Calculated properties

| formula | system | method | remark | energy as two hydroxyls less that as the whole molecule [eV] |
|---|---|---|---|---|
| one added water molecule (whole or as two hydroxyls) in amorphous InGaZnO4 of low density (5.24 g/cm³) | at a site beside a void where it rests at charge 0 as two hydroxyls, with O bonded to Zn at 2.10 Å, Zn at 2.25 Å, In at 2.26 Å, and O bonded to Ga at 1.93 Å, Zn at 1.95 Å | HISS | a learned potential made the glass; not checked against measurements, and a related check on crystals missed; one site in one model | -0.12 |
| one added water molecule (whole or as two hydroxyls) in amorphous In2O3 | at a site beside a void where it rests at charge 0 as two hydroxyls, with O bonded to In at 2.20 Å, In at 2.23 Å, and O bonded to In at 2.20 Å, In at 2.35 Å, In at 2.42 Å | HSE06 (relaxed in HSE06) | a learned potential made the glass; not checked against measurements, and a related check on crystals missed; one site in one model | -0.60 |
| single H2O inserted into amorphous In-Ga-Zn oxide (1:1:4 cation ratio) as an intact molecule or an OH pair | at a site beside a void where it rests at charge 0 as two hydroxyls, with O bonded to Ga at 1.88 Å, Zn at 2.04 Å, Zn at 2.30 Å, and O bonded to Zn at 1.93 Å, Zn at 1.99 Å | HSE06 hybrid DFT | a learned potential made the glass; not checked against measurements, and a related check on crystals missed; one site in one model | -0.19 |
| one added water molecule (whole or as two hydroxyls) in amorphous In-Zn oxide (In:Zn = 1:3) | at a site beside a void where it rests at charge 0 as two hydroxyls, with O bonded to Zn at 1.95 Å, Zn at 2.09 Å, Zn at 2.13 Å, and O bonded to Zn at 2.01 Å, In at 2.19 Å, Zn at 2.46 Å | HISS | a learned potential made the glass; not checked against measurements, and a related check on crystals missed; one site in one model; includes a lasting rearrangement of the glass | -0.76 |
| one added water molecule (whole or as two hydroxyls) in amorphous In-Zn oxide (In:Zn = 1:2) | at a site beside a void where it rests at charge 0 as two hydroxyls, with O bonded to Zn at 1.96 Å, Zn at 1.99 Å, In at 2.21 Å, and O bonded to Zn at 1.95 Å, Zn at 2.11 Å | HSE06 (relaxed in HSE06) | a learned potential made the glass; not checked against measurements, and a related check on crystals missed; one site in one model | -0.13 |
| single H2O inserted into amorphous In-Ga-Zn oxide (2:1:1 cation ratio) as an intact molecule or an OH pair | at a site beside a void where it rests at charge 0 as two hydroxyls, with O bonded to Zn at 1.97 Å, Zn at 2.04 Å, Ga at 2.08 Å, and O bonded to Zn at 2.01 Å, In at 2.23 Å, In at 2.35 Å | DD-PBE0 | a learned potential made the glass; not checked against measurements, and a related check on crystals missed; one site in one model; includes a lasting rearrangement of the glass | -1.10 |
| single H2O inserted into amorphous In-Ga-Zn oxide (1:3:2 cation ratio) as an intact molecule or an OH pair | mean of void-adjacent sites | r2SCAN meta-GGA | a learned potential made the glass; not checked against measurements, and a related check on crystals missed | -0.53 |
| single H2O inserted into amorphous In-Ga-Zn oxide (4:2:3 cation ratio) as an intact molecule or an OH pair | at a site beside a void where it rests at charge 0 as two hydroxyls, with O bonded to Zn at 2.12 Å, In at 2.18 Å, In at 2.21 Å, and O bonded to In at 2.19 Å, In at 2.25 Å, In at 2.43 Å | HISS | a learned potential made the glass; not checked against measurements, and a related check on crystals missed; one site in one model | -0.70 |
| one added water molecule (whole or as two hydroxyls) in amorphous Ga-Zn oxide (Ga:Zn = 1:5) | mean of void-adjacent sites | r2SCAN meta-GGA | a learned potential made the glass; not checked against measurements, and a related check on crystals missed | -0.68 |
| single H2O inserted into amorphous In-Ga-Zn oxide (3:1:2 cation ratio) as an intact molecule or an OH pair | mean of void-adjacent sites | r2SCAN meta-GGA | a learned potential made the glass; not checked against measurements, and a related check on crystals missed | -0.63 |
| one added water molecule (whole or as two hydroxyls) in amorphous In-Ga oxide (In:Ga = 3:1) | at a site beside a void where it rests at charge 0 as two hydroxyls, with O bonded to Ga at 1.97 Å, In at 2.23 Å, In at 2.63 Å, and O bonded to Ga at 1.91 Å, In at 2.28 Å | HISS | a learned potential made the glass; not checked against measurements, and a related check on crystals missed; one site in one model | -1.03 |